Calculated properties

crystal & space group & system & method & remark & result \\
\hline
trigonal Nb4WCN4 & P3m1 & - & r2SCAN+rVV10 & - & electronic density of states near the Fermi level (within about 0.4 eV) 0.203 states/eV per atom \\
hexagonal NbMoS4 & P-6m2 & Sb_Nb, under +3% of biaxial strain in the (0001) plane, 1 in 4 & GFN1-xTB (tight binding) & doubtful: it relaxed to a cell whose proportions differ from the given one's by over 8% & electronic density of states near the Fermi level (within about 0.4 eV) 0.348 states/eV per atom \\
tetragonal FeGa2Te4 & P-42m & neutral Va_Te, 28-atom cell & DFT-PBEsol & not the ground state & electronic density of states near the Fermi level (within about 0.4 eV) 0.541 states/eV per atom; spin polarization near the Fermi level -48.07 %; total magnetic moment per cell 15.41 Bohr magnetons; maximum site-projected spin moment 3.053 Bohr magnetons \\
hexagonal ordered Sn0.25Ge0.75 & P6_3mc & - & revPBE & - & electronic density of states near the Fermi level (within about 0.4 eV) 0.073 states/eV per atom \\